DFT results

gas-phase dissociative ionization e⁻ + ZnH(OEt) → Zn(OEt) + H⁺ + 2 e⁻ / r2SCAN-D4//ωB97X-D3(BJ) (remark: not checked against measurements) / 0 K thermochemical threshold energy 16.98 eV
gaseous P(OH)2, name: dihydroxophosphorus / CCSD(T)//ωB97X-D3(BJ) (remark: not checked against measurements) / vertical ionisation energy (VIE) 7.58 eV / IP_ad 7.11 eV
AlSb (F-43m), phosphorus-for-aluminum substitution (P_Al), charge state 0, 1×10²⁰ defects per cm³ / r2SCAN + T-matrix and Boltzmann transport (remark: this method missed its lab check) / mean phonon scattering rate at 0.5 THz due solely to defect-induced IFC changes 0.48 ns⁻¹ / mean phonon scattering rate at 1 THz due solely to defect-induced IFC changes 15 ns⁻¹ / mean phonon scattering rate at 1.5 THz due solely to defect-induced IFC changes 190 ns⁻¹ / mean phonon scattering rate at 2 THz due solely to defect-induced IFC changes 70 ns⁻¹ / mean phonon scattering rate at 3 THz due solely to defect-induced IFC changes 46 ns⁻¹
product complex of the gas-phase ligand exchange Co(CH2CHCH2)(CO)3 + SiH3N(CH3)2 → Co(N(CH3)2)(CO)3 + SiH3CH2CHCH2, S = 0 / ωB97X-D3(BJ) / entropy difference ΔS vs. free reactants (298 K, 1 bar) -208.4 J/(mol K) / net Hirshfeld charge on the first reactant moiety 0.17 e
P solute at the (10-11)[1-210] symmetrical tilt grain boundary in hcp Ru, 1 solute atom per 0.66 nm² / DFT (r2SCAN) (remark: this method missed its lab check) / impurity segregation energy from substitutional solution in bulk ruthenium, energetically most favourable site (negative if bound) -1.13 eV
a free-standing (011) film of 8 cation layers cut from polar orthorhombic (Pca21) HfO2, polar axis c, with 1 H2O taken up on each face per 37 Å² cell / r2SCAN+rVV10 (remark: not checked against measurements; sensitive to the arrangement of H; the k-mesh can miss a band edge) / depth of the bulk conduction band minimum below the vacuum level of the positive polar face 0.82 eV / bulk-referenced electron affinity (negative polarization face) 3.21 eV
methylated amorphous SiO2 (a model of SiOCH), with 2.8 Si-CH3 and 1.4 OH per nm², reaction O-H* + WF6 → O-WF5* + HF, 1.45 nm² cell, gas at 10 Pa / transition-state theory on ωB97M-V//r2SCAN+rVV10 (remark: r2SCAN+rVV10 missed its lab check on sticking probabilities; one patch of a glass that a learned potential made; the slab may have a lower form) / Arrhenius E_a of the reaction from the adsorbed state at 250 °C 0.85 eV / log k (base 10, k in s⁻¹) for the surface reaction from the adsorbed state at 250 °C 3.0 / log10 of the back-reaction rate constant in s⁻¹ at 250 °C 3.6 / log10 γ (γ = reaction probability per collision) at 250 °C -8.9
bare Mo(110) slab, intact adsorbed AlMe2Cl, areal coverage of 0.89 per square nanometer / r2SCAN on r2SCAN+rVV10 geometries (remark: at best metastable, as a reacted form is lower) / work function Φ of the adsorbate/substrate system 4.16 eV